Calculations on a single Mo adatom on the Ru(0001) surface whose outermost layer is one-quarter Cr with PBEsol (remark: the added element's arrangement is assumed) yield a nearest-neighbour distance to Ru at the saddle point for the most facile hop of 2.26 Å, a perpendicular height at the transition state for the most favourable hop, referenced to the clean surface's highest atom of 1.71 Å, a Bader partial charge at the lowest-barrier hop's transition state of 0.32 e and an adatom spin moment magnitude (Hirshfeld) at the lowest-barrier hopping saddle point of 0.11 μB.